Calculations on Rb2O (P-3m1) with SevenNet-l3i5 (machine-learned potential) yield an energy relative to the Fm-3m structure of -16.26 meV/atom. With DFT (PBEsol), we obtain for Li2O (P42/mnm) (input structure in space group 58, Pnnm) an energy relative to the Fm-3m structure of 63.28 meV/atom.